Calculated properties

orthorhombic Mo12PtSi3 (space group Pmmm, No. 47), neutral v_Mo defect (site 4 of 5), 32-atom supercell, elemental reference states; hybrid DFT (HSE06) (remark: doubtful: it includes the strain energy of another functional's geometry); formation energy 3.12 eV
hexagonal Zr2S (space group P63/mmc, No. 194), neutral v_S defect, 24-atom cell, S-rich growth conditions; DFT (PBEsol); formation energy 4.42 eV
HfTa4VC4 (space group P2/m), neutral C vacancy (next to 2 Hf, 3 Ta and 1 V), 30-atom cell, from the pure elements; DFT (PBEsol) (remark: doubtful: it relaxed to a cell whose proportions differ from the given one's by over 8%); formation energy 2.17 eV
trigonal BaMoSbO6 (space group P312, No. 149), neutral Sb_i defect, 27-atom supercell, elemental reference states; hybrid DFT (HSE06) (remark: doubtful: it includes the strain energy of another functional's geometry); formation energy 4.03 eV
triclinic Bi3Sb3Se2Te7 (space group P1, No. 1), neutral Bi_i defect, 30-atom supercell, elemental reference states; r2SCAN+D3(BJ); formation energy 1.54 eV
hexagonal SrPd6Sb4 (space group P-6m2, No. 187), neutral Pd_Sb defect (9-fold site), 33-atom supercell, elemental reference states; GAM; formation energy 1.49 eV
triclinic GaAl2As2Sb (space group P1, No. 1), neutral v_Al defect (site 3 of 4), 48-atom supercell, elemental reference states; r2SCAN+D4 (remark: doubtful); formation energy 3.48 eV
tetragonal Ba2TiRuO6 (space group P4/mmm, No. 123), neutral Ti_Ru defect, 40-atom supercell, elemental reference states; r2SCAN-L (remark: doubtful: it includes the strain energy of another functional's geometry); formation energy -6.66 eV
Ga5Al7 (space group C2/m), neutral Ga-on-Al antisite (next to 7 Al and 5 Ga), 36-atom cell, Al-rich; DFT (PBEsol); formation energy -0.05 eV
A-site-ordered perovskite GdMn4Cu3O12, neutral Gd_Cu defect, 40-atom supercell, elemental reference states; DFT (r2SCAN) (remark: doubtful); formation energy -5.93 eV
monoclinic In3NPSb (space group Cm, No. 8), neutral v_Sb defect (site 1 of 2), 36-atom supercell, elemental reference states; BEEF-vdW (remark: doubtful: it includes the strain energy of another functional's geometry); formation energy -0.27 eV
monoclinic HfVS2Se2 (space group Cm, No. 8), neutral Va_S defect (next to 2 Hf and 1 V), 36-atom supercell, elemental reference states; MACE-MPA-0 (machine-learned potential) (remark: doubtful: it includes the strain energy of another functional's geometry); formation energy 2.09 eV
orthorhombic AuCu4Sn3 (space group Pmm2, No. 25), neutral Sn_Au defect, 32-atom supercell, elemental reference states; hybrid DFT (HSE06) (remark: doubtful: it includes the strain energy of another functional's geometry); formation energy -0.62 eV
monoclinic TaNbMoP3 (space group Cm, No. 8), neutral v_P defect (next to 2 Mo, 1 Nb and 3 Ta), 36-atom supercell, elemental reference states; hybrid DFT (HSE06) (remark: doubtful: it includes the strain energy of another functional's geometry); formation energy 4.44 eV
cubic CaTcF6 (space group Fm-3m, No. 225), neutral v_Ca defect, 32-atom supercell, elemental reference states; PET-OMat-S (machine-learned potential); formation energy 8.95 eV
rhombohedral CuZn2GaSe4 (space group R3m, No. 160), neutral v_Ga defect, 32-atom supercell, elemental reference states; hybrid DFT (HSE06) (remark: doubtful: it includes the strain energy of another functional's geometry); formation energy 0.00 eV
orthorhombic Y2PtSi3 (space group Fmmm, No. 69), neutral v_Y defect (next to 4 Pt and 8 Si), 24-atom supercell, elemental reference states; OFR2 (remark: doubtful: it includes the strain energy of another functional's geometry); formation energy 4.29 eV
trigonal HfZr4Se7Te3 (space group P3m1, No. 156), neutral Hf_Zr defect (site 2 of 4), 45-atom supercell, elemental reference states; r2SCAN+D3(BJ); formation energy 0.16 eV
cubic MoCr4Ir (space group F-43m, No. 216), neutral v_Mo defect, 24-atom supercell, elemental reference states; SCAN (remark: doubtful: it includes the strain energy of another functional's geometry); formation energy 3.66 eV
Sn8Ge7Si (space group P3m1), neutral Sn vacancy (site 4 of 8), 48-atom cell, from the pure elements; SevenNet-0 (machine-learned potential); formation energy 0.30 eV
orthorhombic LiTiNO (space group Pmmn, No. 59), neutral v_Li defect, 32-atom supercell, elemental reference states; r2SCAN+rVV10; formation energy 4.10 eV
rhombohedral In3GaN4 (space group R-3m, No. 166), neutral Ga_In defect (site 2 of 2), 32-atom supercell, elemental reference states; optPBE-vdW; formation energy -0.28 eV
monoclinic TaSi2C3 (space group Cm, No. 8), neutral v_Si defect (site 4 of 4), 36-atom supercell, elemental reference states; PET-OMat-S (machine-learned potential) (remark: doubtful: the cell isn't fully relaxed); formation energy 2.70 eV
tetragonal CrRh8 (space group I4/mmm, No. 139), neutral v_Rh defect (next to 2 Cr and 10 Rh), 27-atom cell, Rh-rich growth conditions; DFT (PBEsol) (remark: doubtful: the cells may differ in a second way, such as a distortion that only some of them made, so their differences needn't come from the stated change); formation energy 2.57 eV
tetragonal Nb5Mn (space group P4/mmm, No. 123), neutral v_Mn defect, 24-atom cell, Nb-rich growth conditions; hybrid DFT (HSE06) (remark: doubtful: it includes the strain energy of another functional's geometry); formation energy 2.63 eV
trigonal In3Al5N6P2 (space group P3m1, No. 156), neutral v_Al defect (site 1 of 5), 64-atom supercell, elemental reference states; DFT (PBEsol); formation energy 5.05 eV
rhombohedral Ta2PdC (space group R-3m, No. 166), neutral N_i defect, 28-atom supercell, elemental reference states; vdW-DF-cx (remark: doubtful: it includes the strain energy of another functional's geometry); formation energy -0.85 eV
monoclinic In7AlP7As (space group Pm, No. 6), neutral v_P defect (site 6 of 7), 32-atom supercell, elemental reference states; DFT (PBEsol); formation energy 2.39 eV
Sc4As2SeS (space group P2/m), neutral As vacancy (site 1 of 2), 32-atom cell, from the pure elements; PET-OMAD-S (machine-learned potential); formation energy 3.61 eV
trigonal MgCd2HgS4 (space group P3m1, No. 156), neutral v_Mg defect, 32-atom supercell, elemental reference states; TM (remark: doubtful: it includes the strain energy of another functional's geometry); formation energy 5.65 eV
orthorhombic SnGe13 (space group Imm2, No. 44), neutral Sn_Ge defect (site 6 of 7), 28-atom cell, Ge-rich growth conditions; DFT (LDA); formation energy -0.01 eV
hexagonal Ca2Cu2AsSb (space group P-6m2, No. 187), neutral H_i defect, 24-atom supercell, elemental reference states; r2SCAN+SOC (remark: doubtful: it includes the strain energy of another functional's geometry); formation energy 0.33 eV